Simulation summary

hexagonal BN(0001) with a BAs(111)B overlayer by r²SCAN+rVV10 => interface dipole barrier 0.28 eV
monolayer Bi2Te2Se stacked on monolayer ZrNBr by r²SCAN+rVV10 => interfacial dipole step ΔV 0.069 eV
P6/mmm TaB2(0001) on I4mm Pb2ZrTiO6(100) [perovskite (110)] by r²SCAN+rVV10 => interface dipole barrier 1.87 eV
B(01-12) with a Sb2TeSe2(0001) overlayer by r²SCAN+rVV10 => interface dipole barrier -0.28 eV
Cu3TaSe4(100) with a MoN(10-10) overlayer by r²SCAN+rVV10 => interface dipole barrier -0.08 eV
Fd-3m Bi2Sn2O7(110) on Fd-3m Gd2Ti2O7(110) by r²SCAN+rVV10 => interface dipole barrier 0.42 eV
monolayer Bi2Te2S stacked on monolayer GeBi2Te4 by r²SCAN+rVV10 => interfacial dipole step ΔV 0.029 eV
orthorhombic CaSnO3(010) with an orthorhombic perovskite BaTiO3(100) overlayer by r²SCAN+rVV10 => interface dipole barrier 2.11 eV
PtSSe on BiTeCl by r²SCAN+rVV10 => interfacial dipole step ΔV -0.008 eV
Im-3m Li(110) on P3221 SiO2(01-11) by r²SCAN+rVV10 => interface dipole barrier 0.16 eV
RuGe(100) with a NbAs(001) overlayer by r²SCAN+rVV10 => interface dipole barrier -0.24 eV
P-62m CaAgP(10-10) on Fddd RuGa2(001) by r²SCAN+rVV10 => interface dipole barrier -0.94 eV
monolayer Bi2Se3 stacked on monolayer MoSe2 by r²SCAN+rVV10 => interfacial dipole step ΔV 0.049 eV
monolayer ZrSe2 stacked on monolayer PdSe2 by r²SCAN+rVV10 => interfacial dipole step ΔV 0.052 eV
BaSrTi2O6(110) [perovskite (100)] with a tetragonal BaTiO3(100) overlayer by r²SCAN+rVV10 => interface dipole barrier 3.26 eV
ZnGa2O4(100) with a NdHg(100) overlayer by r²SCAN+rVV10 => interface dipole barrier -1.49 eV
B4C(010) with a NbGa3(001) overlayer by r²SCAN+rVV10 => interface dipole barrier -0.44 eV
Cmcm Pd3S(001) on P63mc AlN(11-20) by r²SCAN+rVV10 => interface dipole barrier 0.60 eV
Si(111) with a NiSi2(111) overlayer by r²SCAN+rVV10 => interface dipole barrier 0.07 eV
P63mc Ru7B3(10-10) on I-42d SiO2(100) by r²SCAN+rVV10 => interface dipole barrier -0.73 eV
Y2Si2O7(110) with a tetragonal BaTiO3(100) overlayer by r²SCAN+rVV10 => interface dipole barrier 0.33 eV
ZnSnAs2(101) with an AgInSe2(101) overlayer, fit 2 by r²SCAN+rVV10 => interface dipole potential step 0.46 eV
Cmcm Pd3S(001) on I222 Ag2BaSnS4(100) by r²SCAN+rVV10 => interface dipole barrier 0.05 eV
CoAsS(010) with a NbAs(001) overlayer by r²SCAN+rVV10 => interface dipole barrier -0.56 eV
InP(100) with a VRh3(100) overlayer by r²SCAN+rVV10 => interface dipole barrier -0.25 eV
SiO2(110) (I-42d) with a LaTe(100) overlayer by r²SCAN+rVV10 => interface dipole barrier -1.28 eV
Cmcm ZrSi2(010) on Amm2 BaTiO3(100) by r²SCAN+rVV10 => interface dipole barrier -0.21 eV
NiWO4(010) with a LaNi2(111) overlayer by r²SCAN+rVV10 => interface dipole barrier -1.14 eV
Fm-3m ThGe(100) on Pn-3m Ag2O(100) by r²SCAN+rVV10 => interface dipole barrier -1.49 eV
Pnma Nb2C(100) on P3221 SiO2(10-10) by r²SCAN+rVV10 => interface dipole barrier -0.47 eV
monolayer Bi2Te2S stacked on monolayer PtO2 by r²SCAN+rVV10 => interfacial dipole step ΔV -0.311 eV
Fm-3m BaF2(110) on Pn-3m Cu2O(110) by r²SCAN+rVV10 => interface dipole barrier -1.76 eV